Computed values

Compound & Symmetry & System & Method & Remark & Result \\
\hline
TiO$_{2}$(101) (anatase, clean surface) & - & Si atom (bonded to 2 H and 2 I) of intact adsorbed SiH2I2, coverage = 0.86/nm2 & r2SCAN ΔSCF on r2SCAN+rVV10 geometries & its lab check passed, but had no case like this; at best metastable, as a reacted form is lower & Si 2p3/2 binding energy (referenced to the vacuum level of the adsorbate-free surface, calibrated to one measured line) 107.52 eV \\
SiO$_{2}$(101) (α-cristobalite, 4.9 single silanols/nm²) & - & band of the C-H stretch of CH bonded to two C and Hf (10 modes per cell) at the reacting site before the step O-Hf(C5H5)2Cl* + H2O → O-Hf(C5H5)2(OH)* + HCl (earlier: HfCp2Cl2 binds at O-H and loses Cl as HCl), computational cell 1.6 nm² in area & rev-vdW-DF2 & not checked against measurements & IR intensity per cell from the dynamic dipole normal to the surface 17 km/mol \\
HfO$_{2}$ in the polar orthorhombic (Pca2₁) phase with anion-site N (3.12%) and compensating vacancies on 1.56% of the O sites & - & (111) film, +2% biaxial, Hf$_{32}$O$_{61}$N$_{2}$ cell, uniform switching via Pbcm (O across cation planes) & HSE06 on r2SCAN+rVV10 geometries & - & theoretical E$_{g}$ (at the transition state) 4.6 eV \\
the reaction AlF* → Al* + F* on Rh(100) & - & - & rev-vdW-DF2 & - & transition-state Al–F bond length for the bond being broken 2.56 Å; absolute value of the transition-state imaginary frequency, frozen slab 204 cm^-1; net adsorbate charge at the transition state from Bader analysis 0.73 e; zero-point vibrational energy correction to the forward reaction barrier -0.03 eV \\
V_O defect in the interface region of HfSiO$_{4}$ on Si(001) & - & 0.9 Å into the amorphous HfSiO4 from interface 1, the upper (001) face of Si against HfSiO4, total charge +1, reaction: among the atoms of Si-H-Si, a step that breaks Si-H and forms Si-Si, O-Hf and O-H & HISS + transition-state theory with a kT/h prefactor & one path at one site in one model; a more direct path may be much lower; not checked against measurements & log10 of the zero-point-energy-corrected forward reaction frequency in Hz (s⁻¹) at 125 °C -6.8; log10 of the zero-point-energy-corrected forward reaction frequency in Hz (s⁻¹) at 400 °C 1.5; decadic logarithm of the ZPVE-corrected rate constant of the reverse reaction in s⁻¹ at 125 °C -7.3; decadic logarithm of the ZPVE-corrected rate constant of the reverse reaction in s⁻¹ at 400 °C 1.2 \\
interstitial H near the interface of amorphous Al2O3 on ZnO(11-20) & - & 4.2 Å into the amorphous Al2O3 from interface 2, bonded to 1 O at charge +1, bonded to 1 Al at charge -1, Fermi level at the VBM of ZnO, against H2 molecules & HSE06 & one site in one model; includes a wider rearrangement of the stack; not converged with the cell's size; not checked against measurements & formation energy of the +1 charge state -3.70 eV \\
bare β-Ga2O3(010) & - & surface Ga atom (bonded to 3 O, and to O of the adsorbate; level with the adsorbate-free surface's top heavy atom) beside reacted AlMe2(OiPr) (split into C4H10AlO (on Ga and O) and CH3 (on Ga)), coverage 0.73 per nm² & r2SCAN on r2SCAN+rVV10 geometries & the surface is metastable, as it has a lower form; other products may be lower & Bader atomic charge q(Ga) in the electronic ground state 1.89 e; Bader charge on core-ionised Ga, counting the hole's positive charge 2.26 e \\
the reaction CH3NC(CH3)NCH2* → CH3NC(CH3)NCH* + H* on Al/Ru-terminated RuAl(110) & - & - & r2SCAN+rVV10//rev-vdW-DF2 & not checked against measurements; the slab's lower magnetic state isn't used & reaction energy with each species adsorbed separately -0.64 eV \\
zinc-blende InAs & - & Ni$_{In}$ defect, charge state 0, 3 unpaired spins, defect concentration 1e20 cm⁻³ & r2SCAN + T-matrix and Boltzmann transport & this method missed its lab check; leaves out scattering by the defect's spin or reorientation; the change in the bonds probably reaches beyond the atoms calculated; the host's gap nearly or wholly closes in this functional & phononic thermal conductivity k$_{ph}$ at 200 K 24.5 W/m·K; phononic thermal conductivity k$_{ph}$ at 400 K 12.8 W/m·K; phononic thermal conductivity k$_{ph}$ at 600 K 8.36 W/m·K \\
an O vacancy near the interface of Al2O3 on In-terminated InP(001) & - & 3.3 Å into the amorphous Al2O3 from interface 2, the lower cation-terminated (001) face of InP against Al2O3, at a site bonded to 3 Al, Fermi level at the VBM of InP, against O2 molecules & HISS & one site in one model; not checked against measurements & formation energy of the +1 charge state 5.74 eV; formation energy of the 0 charge state 7.00 eV \\
amorphous Mo$_{60}$Si$_{15}$C$_{25}$ (a-Mo$_{60}$Si$_{15}$C$_{25}$) & - & melt-quench model & PBEsol & some light atoms bonded to each other; a learned potential made the glass & typical nearest-neighbour Si–Si separation 2.69 Å; typical interatomic distance from silicon to the closest carbon 2.96 Å; typical interatomic distance from silicon to the closest molybdenum 2.46 Å; typical nearest-neighbour C–C separation 2.84 Å; typical interatomic distance from carbon to the closest molybdenum 2.05 Å; typical nearest-neighbour Mo–Mo separation 2.69 Å \\
SF$_{6}$ on a free-standing WS$_{2}$ monolayer & - & non-dissociative adsorption, θ = 0.72 nm⁻² & ωB97M-V//r2SCAN+rVV10 & not checked against measurements & adsorption energy E$_{ads}$ (negative = exothermic) -0.25 eV \\
IrSi & Pnma & tin diffusing by the vacancy mechanism, Si-site species + V_Si pair, cell setting with b < a < c & PBEsol on r2SCAN geometries & not checked against measurements & solute–vacancy binding enthalpy at 0 K (positive when the pair is bound) 0.36 eV \\
reaction Ti(Cp)* → Ti* + (Cp)* on Si/Ti-terminated Ti5Si3(0001) & - & - & rev-vdW-DF2 & this method missed its lab check & activation energy (E$_{a}$) relative to the adsorbed reactant state 1.30 eV \\
amorphous multicomponent oxide with In, Ga and Zn cations in a mole ratio of 5:1:6 & - & In atom (bonded to 6 O; 3.04 Å from the defect) at interstitial H (charge -1; as a hydroxyl; nearest metals Zn at 2.3 Å, In at 2.5 Å, Ga at 2.8 Å, In at 3.0 Å and Zn at 3.2 Å) & r2SCAN & such values missed their lab check, which had only other elements; a learned potential made the glass; it may ionize in a larger cell; metals trap two of the electrons, and in HSE06 such forms are almost never as stable as charge +1; includes a lasting rearrangement of the glass & ¹¹⁵In NQCC (C_Q) 100 MHz; asymmetry η$_{Q}$ of the quadrupole coupling tensor 0.47 \\
Ti$_{2}$CN & I4$_{1}$/amd & boron trapped by the titanium vacancy, B coordinated by 1 N and 2 C & PBEsol on rescaled r2SCAN geometries & not checked against measurements & binding energy E$_{b}$ between the vacancy and the B interstitial (zero-point vibrations omitted, positive if binding is favourable) 4.30 eV; vacancy trap binding energy for the boron interstitial (attraction positive, r2SCAN ZPVE included) 4.32 eV \\
W* on Si-terminated tetragonal WSi$_{2}$(112) with additional Si preadsorbed at a coverage of 14.5 nm⁻² & - & slab area 1.24 × 10⁻¹⁴ cm² per cell & rev-vdW-DF2 & this method missed its lab check on clean surfaces; an adsorbed state may be short-lived; the search may have missed a lower arrangement of the layer & E$_{form}$ relative to bulk W 0.68 eV; change in E$_{ads}$ with respect to the pristine surface (positive = less strongly bound) -0.78 eV \\
diamond cubic Si & - & substitutional gold neighboring a vanadium interstitial defect, charge 0, spin 1, about C3v symmetry, nucleus: V with 9 Si at 2.46 to 2.75 Å and 1 Au at 2.58 Å, part of the defect and with the most spin & DD-PBE0 on HSE06 geometries & not checked against measurements & vanadium-51 quadrupolar coupling C$_{Q}$ -0.71 MHz \\
gaseous Fe(CO)4(PF3)⁺ & - & cation of: tetracarbonyl(trifluorophosphine)iron & ωB97M-V//ωB97X-D3(BJ) & - & ground-state multiplicity 2 \\
Si0.5Ge0.5(100)-(2×1), with one Cl on each dimer atom & - & etch step (*Si)2GeCl2 + HCl(g) → (*Si)GeCl3 + *SiH (HCl breaking the Ge-Si back bond; once the site has reacted with 1 HCl), at the Ge that starts bonded to Cl at 2.17, Cl at 2.19, Si at 2.41 and Si at 2.43 Å, whose 2.43 Å bond breaks, 1.22 nm² cell & HSE06-D3(BJ)//r2SCAN+rVV10 & not checked against measurements; includes the strain of a crowded layer; one random arrangement of the alloy & binding energy of the reactant to the surface (negative if bound) -0.21 eV; E$_{rxn}$ (product minus isolated reactants) -0.28 eV \\
amorphous Si3N4 with 4.3 NH2 and 4.3 NH per nm² & - & band of the umbrella of CH3 bonded to N (6 modes per cell) at the reacting site after the step N-H* + Hf(NMe2)4 → N-Hf(NMe2)3* + HNMe2, 1.2 nm² cell & r2SCAN+rVV10 & such values missed their lab check in r2SCAN+rVV10; one small patch, and a learned potential made the glass; the product may have lower forms & harmonic freq. (intensity-weighted avg.) 1440 cm^-1; harmonic frequency ω of the deuterated analog (D for H) 1102 cm^-1 \\
amorphous In-Ga-Zn oxide (In:Ga:Zn = 2:3:1) & - & In atom (bonded to 6 O; 3.69 Å from the defect) at an O vacancy (charge +2; the missing O was bonded to 1 In and 2 Ga; nearest metals Ga at 1.9 Å, In at 2.0 Å, Ga at 2.2 Å, In at 2.9 Å and Ga at 3.6 Å) & r2SCAN & such values missed their lab check, which had only other elements; a learned potential made the glass; includes a lasting rearrangement of the glass; the sign means little, as η is near 1 & ¹¹⁵In NQCC (C_Q) 94 MHz; asymmetry η$_{Q}$ of the quadrupole coupling tensor 0.90 \\
Co substituting for Al at the Σ3 (112)[1-10] symmetric tilt grain boundary in CsCl-type IrAl & - & one solute atom per 0.88 nm² & RPBE & not checked against measurements & Rice-Wang ΔW$_{sep}$ per solute, most favorable free-surface site on either side of the fracture (< 0 embrittling) 0.45 eV \\
diamond(100)-(2×1), with one H on each dimer atom, after adsorbing 3.0 HCl per nm² & - & 1.01 nm² cell & r2SCAN+rVV10 & a rebuilt layer, which a real surface needn't reach & average Bader charge on added H atoms coordinated to 1 Cl 0.34 e; d_H-Cl (avg.), added H bound to 1 Cl 1.303 Å \\